formula	space group	theory	vt (polycrystal) [km s⁻¹]	ΘD (elastic) [K]
AlB2P2Sb	P3m1	BEEF-vdW	4.459	569.1
monoclinic Ac4N2Se3	C2/m	DFT-r2SCAN	1.651	176.6
SrSn3Se4	Pm-3m	PET-OMAD-S (machine-learned potential)	1.989	219.3
monoclinic ordered YCuTe1.5S0.5	Cm	DFT-PBEsol	2.256	257.6
hexagonal CoMoN2	P6_3/mmc	DFT-PBEsol	3.748	594.8
orthorhombic ordered Pd2Si0.5Ge0.5	Imma	PET-OMat-S (machine-learned potential)	1.862	252.2
orthorhombic Ba4SeSH4	Cmmm	DFT-PBEsol	1.916	225.7
Y2Zn4Al3Ga	C222	MACE-MPA-0 (machine-learned potential)	3.075	384.2
tetragonal Sr2CuCoSi2	P-4m2	DFT-PBEsol	2.226	259.1
BeCu2SnSe2S2	C2	SevenNet-0 (machine-learned potential)	2.153	264.0
triclinic AgCuIn2Se3S	P1	MACE-MPA-0 (machine-learned potential)	1.683	189.8
monoclinic Ni5Pt3Al2	Pm	EAM (force field)	1.883	270.4